| compound | symmetry | case | method | remark | result |
|---|---|---|---|---|---|
| CsNa2BO3 | Pmmn | - | r2SCAN | - | calculated band gap E_g 4.26 eV |
| Ru: the Ru(0001) surface with 1 Cu, 1 O and 1 H added, structure 2a8e36 | - | - | PBEsol | - | ΔE vs. initial structure -0.86 eV |
| Co4P6N12S | I-43m | - | r2SCAN | - | bulk modulus B_0 160 GPa |
| KTl3UO5 | Cm | N_O center | the study of a defect (r2SCAN, against HSE06's band edges) | - | formation energy of the defect with the Fermi level at mid-gap, under growth conditions that favour it 3.07 eV |
| TlBiO2 | P2/c | - | HSE06 | - | calculated minimum direct energy gap 1.76 eV |
| Tl2Pb5Bi2Te10 | R-3m | - | r2SCAN | - | formation enthalpy -0.37 eV per atom |
| L12 TaCo3 | Pm-3m | - | PBE | - | total magnetic moment per atom 0.00 μB/atom |
| PrAlO3 | R-3c | - | r2SCAN | 4f moments left out | total magnetic moment per atom 0.00 μB/atom |
| ThPt2Si2 | P4/nmm | - | r2SCAN | - | calculated band gap E_g 0.00 eV |
| Pd3Ga4 | R-3m | - | r2SCAN | - | density ρ 9.01 g cm⁻³; energy of cohesion 3.90 eV per atom; electronic density of states at the Fermi level N(E_F) 0.396 per eV per atom |
| ThSnS4 | I41/a | - | r2SCAN+rVV10 | - | density ρ 5.52 g cm⁻³; E_hull (compound itself excluded from the hull) 85 meV/atom; energy of cohesion 5.03 eV per atom |
| LaSeI | R-3m | - | HSE06+D3 | - | formation enthalpy -2.03 eV per atom |